Simulation summary

Within RPBE, RhAl (CsCl prototype), Σ3 (111)[1-10] symmetric tilt grain boundary, Ru on Al site (areal solute density 1/0.61 nm⁻²) (remark: not checked against measurements) is found to have a segregation energy from a substitutional site in bulk RhAl (negative if bound) (most stable site) of -0.50 eV.

Within r2SCAN meta-GGA, Al substituting for Rh at the coincidence interface of RhAl(110) with O-terminated α-quartz SiO2(0001) (substituting on the most compressed Rh site, one antisite atom per 1.25 nm², matched at 10:6 surface cells, rotated by 0°, SiO2 strained by 0.9% and -1.1%) (remark: not checked against measurements; an idealized interface, with no sites tried inside the SiO2; the partner has distorted) is found to have a segregation energy from a substitutional site in bulk RhAl (negative if bound) of -1.25 eV.